Calculated properties

Compound  Space group  System  Functional  Result
LaBiO3(1 0 0) surface  Pnma  slab thickness = 6.5 Å  DFT-HSE06  electron affinity 2.49 eV
RuPt  R-3m  (10-11) surface, 7.0 Å film  DFT-r2SCAN  work function 5.32 eV
CSi7  C2/m  (100) surface, 3.7 Å film  MS-B86bl  theoretical band gap 0.00 eV
Co2PtNi3(0 1 0) surface  Amm2  slab thickness = 3.9 Å  optPBE-vdW  density of states within about 0.2 eV of the Fermi level 1.563 states/eV per atom; spin polarisation near the Fermi level -76.81 %; largest spin moment on one atom 1.967 μB